Computed values

4H-silicon carbide [#186], Sc–Be complex (ScSi–BeSi), 4H host, C1-symmetric defect of net charge -1
functional: RPBE at r2SCAN's lattice
remark: the structure may be metastable in r2SCAN; the structure changed as it relaxed
average Be–C bond length (3 bonds of the defect Be, 96-site supercell, single k-point): 1.803 Å